one Cu atom on free-standing monolayer 1H-MoS2 with one S vacancy in the upper face, at 4% biaxial tension; RPBE on r²SCAN+rVV10 geometries (remark: not checked against measurements; the top is a crossing of two electronic states; from below, a trap on the path costs more to leave); out-of-plane diffusion barrier across the sheet from the top side, from the landing site 3.06 eV; out-of-plane diffusion barrier across the sheet from the bottom side, from the landing site 2.02 eV
polar orthorhombic Hf0.5Zr0.5O2 (space group Pca2_1) with 6.25% of the cations replaced by Sc and 3.12% by W, zero external stress, random alloy modelled by one Zr15Hf14Sc2WO64 SQS; DFT (r2SCAN) (remark: not checked against measurements); mean optical dielectric constant 4.94
pair of neutral N and V atoms in vacuum, lowest-energy state found, zero impact parameter, as a function of c.m. collision energy; scalar-relativistic r²SCAN (remark: not checked against measurements); r_min at 300 eV 0.541 angstrom; r_min at 1000 eV 0.3473 angstrom; r_min at 3000 eV 0.2142 angstrom
cluster of 3 Co atoms on Si(111) with each top Si atom bonded to one CH3, minimum-energy configuration found, non-reacted with the surface; rev-vdW-DF2 (remark: the same calculation in r2SCAN+rVV10 missed its lab check; an atom lies within the surface; may include a change of the surface itself; includes the cost of raising sunken adatoms to the surface; the flat form isn't level); energy per atom to break the cluster up completely into isolated adatoms on the surface 0.14 eV; energy cost of splitting off one atom as an isolated adatom -0.07 eV
aqueous cleavage of the Si-H bond of SiH(SiH3)2-H (a cluster model of silicon) by HF with acetic acid, 3 extra explicit H2O, [preassociated etchant] = 1 M, associative mechanism; PBE0-D3(BJ)/SMD//B3LYP-D4 (remark: this method missed its lab check); ΔG‡ at 25 °C (maximum rise in G from the reactants or any prior minimum) 84.9 kJ/mol; log10 of the pseudo-first-order Eyring rate constant per bond in s⁻¹ at 25 °C and 1 mol/L preassociated etchant -2.1
strontium-doped HfO2, antipolar orthorhombic phase (Pbca), 6.25% of cation sites doped, 3.12% of oxygen sites vacant as compensation, zero external stress, random alloy modelled by one Hf30Sr2O62 SQS; HSE06 on r²SCAN+rVV10 geometries (remark: not checked against measurements); computed band-gap energy (counting any defect levels) 5.79 eV
amorphous HfO2 with 6.7 OH per nm², reaction MoCl5 → MoCl4* + Cl* at a full inhibitor layer of (dimethylamino)trimethylsilane (bound by SiMe3(NMe2) + H* → SiC3H9* + C2H7N; 2.5 per nm²), 1.19 nm² cell; rev-vdW-DF2//r²SCAN+rVV10 (remark: not checked against measurements; one patch of a glass that a learned potential made); saddle-point energy relative to the isolated reactants 0.65 eV; surface reaction barrier starting from the adsorbed state 1.26 eV; change in transition-state energy due to the inhibitor (inhibited − uninhibited, most favorable site on each) 2.81 eV; final-state energy with products adsorbed, relative to reactants at infinite separation 0.39 eV
N on O's site in amorphous InGaZnO4 (cooled at 270 K/ps), at an O site originally bonded to Ga at 1.88 Å, In at 2.08 Å, Zn at 2.28 Å, In at 2.36 Å; DD-PBE0 (remark: a learned potential made the glass; not checked against measurements, and a related check on crystals missed; a single hole may be bound too weakly; one site in one model; includes a lasting rearrangement of the glass); (+/0) CTL below the CBM 1.68 eV; (+/0) CTL above the VBM 1.89 eV